DFT results

[B3LYP-D4/C-PCM] third intermediate in the aqueous cleavage of the Si-P bond of SiF3-PH2 (a cluster model of phosphorus-doped silicon) by water, 3 further explicit waters, in pure water, associative path; at this point: adduct: Si-P distance (bond to the leaving group) = 2.356 Å, Si-O distance (new bond) = 1.637 Å, angle between the new bond and the bond to the leaving group = 119 degrees
[B3LYP-D4/C-PCM] first intermediate in the aqueous cleavage of the Si-P bond of SiH2(OH)-PH2 (a cluster model of phosphorus-doped silicon) by HF with H3O⁺, 3 further explicit waters, etchant at 1 mol/L, its parts already together, associative path; at this point: adduct: Si-P distance (bond to the leaving group) = 2.274 Å, Si-F distance (new bond) = 1.684 Å, angle between the new bond and the bond to the leaving group = 99 degrees
[B3LYP-D4/C-PCM] the first intermediate in the aqueous cleavage of the Si-P bond of SiH2(OH)-PH2 (a cluster model of phosphorus-doped silicon) by water (helped by NH3), 3 further explicit waters, etchant at 1 mol/L, associative path; at this point: adduct: Si-P distance (bond to the leaving group) = 2.460 Å
[B3LYP-D4/C-PCM] second transition state in the aqueous cleavage of the Si-P bond of Si(OH)3-PH2 (a cluster model of phosphorus-doped silicon) by OH⁻, 3 further explicit waters, etchant at 1 mol/L, associative path; at this point: Si-P breaks: Si-P distance (bond to the leaving group) = 2.834 Å, magnitude of the imaginary frequency = 127 cm-1
[B3LYP-D4/C-PCM] the second transition state in the aqueous oxidation of the Si-P bond of SiH2(OH)-PH2 (a cluster model of phosphorus-doped silicon) by H2O2 with F⁻, 3 further explicit waters, etchant at 1 mol/L, its parts already together, multistep oxidation; at this point: P-O forms, Si-P breaks, O-O breaks and 2 H transfers: Si-P distance (bond to the leaving group) = 2.487 Å, magnitude of the imaginary frequency = 404 cm-1